First-principles data

When In2Al3P2As3 (R3m) is calculated with GFN1-xTB (tight binding), the polycrystalline shear modulus in the Voigt-Reuss-Hill approximation is 13.00 GPa, the modulus of elasticity (Hill average) is 36.54 GPa, the elastic modulus C11 is 94.92 GPa, the elastic modulus C12 is 49.32 GPa, the elastic modulus C13 is 43.56 GPa and the elastic modulus C33 is 115.3 GPa.

We ran MACE-MPA-0 (machine-learned potential) on cubic barium fluoride (Fm-3m) and found that its polycrystalline shear modulus in the Voigt-Reuss-Hill approximation is 22.55 GPa, its modulus of elasticity (Hill average) is 59.63 GPa, its elastic modulus C11 is 85.81 GPa, its elastic modulus C12 is 40.86 GPa, its elastic modulus C44 is 22.60 GPa and its Poisson's ratio from the Hill-averaged bulk and shear moduli is 0.322. Experiment gives it a shear modulus of 25 GPa (cubic, 293 K, polycrystal average from single-crystal data), a Young's modulus of 65.6 GPa (295 K, Hill average of single-crystal elastic constants), a C11 of 92 GPa (single crystal, 298 K), a C12 of 41 GPa (293 K), a C44 of 25.68 GPa (single crystal, 298 K) and a Poisson's ratio of 0.307 (298 K, Hill average of single-crystal elastic constants).

We ran SevenNet-0 (machine-learned potential) on rhombohedral ScInAl2O6 (R3) and found that its polycrystalline shear modulus in the Voigt-Reuss-Hill approximation is 86.35 GPa, its modulus of elasticity (Hill average) is 221.7 GPa, its elastic modulus C11 is 340.1 GPa, its elastic modulus C12 is 152.7 GPa, its elastic modulus C13 is 93.60 GPa and its elastic modulus C33 is 228.1 GPa.

We ran MACE-MPA-0 (machine-learned potential) on rhombohedral Li2TiWO6 (R3) and found that its polycrystalline shear modulus in the Voigt-Reuss-Hill approximation is 61.47 GPa, its modulus of elasticity (Hill average) is 153.9 GPa, its elastic modulus C11 is 195.3 GPa, its elastic modulus C12 is 54.02 GPa, its elastic modulus C13 is 58.12 GPa and its elastic modulus C33 is 198.1 GPa.

When GaAlPSb (R3m) is calculated with SevenNet-l3i5 (machine-learned potential), the polycrystalline shear modulus in the Voigt-Reuss-Hill approximation is 26.45 GPa, the modulus of elasticity (Hill average) is 68.13 GPa, the elastic modulus C11 is 86.76 GPa, the elastic modulus C12 is 30.58 GPa, the elastic modulus C13 is 37.42 GPa and the elastic modulus C33 is 99.80 GPa.

When TiTa2N3 (I4/mmm) is calculated with PET-MAD-S 1.6 (machine-learned potential), the polycrystalline shear modulus in the Voigt-Reuss-Hill approximation is 113.2 GPa, the modulus of elasticity (Hill average) is 297.4 GPa, the elastic modulus C11 is 413.5 GPa, the elastic modulus C12 is 284.7 GPa, the elastic modulus C13 is 116.1 GPa and the elastic modulus C33 is 534.6 GPa.

We ran PET-MAD-S 1.6 (machine-learned potential) on rhombohedral In2Al5P2As5 (R3m) and found that its polycrystalline shear modulus in the Voigt-Reuss-Hill approximation is 36.56 GPa, its modulus of elasticity (Hill average) is 92.77 GPa, its elastic modulus C11 is 121.0 GPa, its elastic modulus C12 is 42.72 GPa, its elastic modulus C13 is 34.30 GPa and its elastic modulus C33 is 137.5 GPa.

When CdGa2O4 (I-4) is calculated with AM05, the polycrystalline shear modulus in the Voigt-Reuss-Hill approximation is 24.57 GPa, the modulus of elasticity (Hill average) is 65.87 GPa, the elastic modulus C11 is 108.9 GPa, the elastic modulus C12 is 74.58 GPa and the elastic modulus C13 is 61.65 GPa.

We ran MACE-MPA-0 (machine-learned potential) on cubic calcium metasilicate (Pm-3m) (lattice parameters set to PbSiO3 values) and found that its polycrystalline shear modulus in the Voigt-Reuss-Hill approximation is 84.31 GPa, its modulus of elasticity (Hill average) is 198.3 GPa, its elastic modulus C11 is 143.5 GPa, its elastic modulus C12 is 81.24 GPa, its elastic modulus C44 is 159.9 GPa and its Poisson's ratio from the Hill-averaged bulk and shear moduli is 0.176.

We ran PET-OMAD-S (machine-learned potential) on trigonal GaNbTe2 (P-3m1) and found that its polycrystalline shear modulus in the Voigt-Reuss-Hill approximation is 15.65 GPa, its modulus of elasticity (Hill average) is 41.77 GPa, its elastic modulus C11 is 62.14 GPa, its elastic modulus C12 is 23.08 GPa, its elastic modulus C13 is 38.92 GPa and its elastic modulus C33 is 53.36 GPa.

When Pb2InPO6 (P4/mmm) is calculated with MACE-MPA-0 (machine-learned potential), the polycrystalline shear modulus in the Voigt-Reuss-Hill approximation is 55.86 GPa, the modulus of elasticity (Hill average) is 146.1 GPa, the elastic modulus C11 is 216.5 GPa, the elastic modulus C12 is 102.9 GPa, the elastic modulus C13 is 79.13 GPa and the elastic modulus C33 is 191.2 GPa.

When α-quartz silica (P3221) is calculated with GGA-PBE, the polycrystalline shear modulus in the Voigt-Reuss-Hill approximation is 44.06 GPa, the modulus of elasticity (Hill average) is 94.54 GPa, the elastic modulus C11 is 83.53 GPa, the elastic modulus C12 is 6.19 GPa and the elastic modulus C13 is 13.82 GPa. Measurements on it find a shear modulus of 29.47 GPa (quartz, single crystal, effective shear modulus of the quartz crystal microbalance plate, not an isotropic average), a Young's modulus of 76 GPa (quartz, single crystal, whisker, along whisker axis), a C11 of 86.74 GPa (alpha quartz, single crystal), a C12 of 6.7 GPa (α-quartz, single crystal, approximately constant field) and a C13 of 11.9 GPa (quartz, single crystal, 293 K).